Calculated properties

Within RPBE + harmonic transition-state theory on rescaled rev-vdW-DF2 geometries and vibrations, outward hopping of N atoms at the stepped (10-15) facet of Ru (nitrogen at 1.0 atoms per nm², moving from its lowest energy minimum at depths of 2.15 to 4.3 Å to its lowest at depths up to 2.15 Å) (remark: the same calculation in rev-vdW-DF2 missed its lab check) is found to have a rate constant at 200 °C expressed as log₁₀(k/s⁻¹) of 2.2, a rate constant at 300 °C expressed as log₁₀(k/s⁻¹) of 4.1 and a rate constant at 400 °C expressed as log₁₀(k/s⁻¹) of 5.4.

RuCl4 + H2O2 → Ru(OOH)Cl3 + HCl (gas-phase protonolysis) was studied in transition-state theory with Eckart tunneling on PW6B95-D3(BJ)//ωB97X-D3(BJ) (remark: the same calculation in ωB97M-V missed its lab check on rates; a ground state's spin is unsure; spin-contaminated; part of the path wasn't followed, so the barrier may be higher), where its log₁₀[k_∞(100 °C)/(cm³ molec⁻¹ s⁻¹)] equals -17.9, its log₁₀[k_∞(200 °C)/(cm³ molec⁻¹ s⁻¹)] equals -17.1, its log₁₀[k_∞(300 °C)/(cm³ molec⁻¹ s⁻¹)] equals -16.5 and its log₁₀[k_∞(400 °C)/(cm³ molec⁻¹ s⁻¹)] equals -16.1.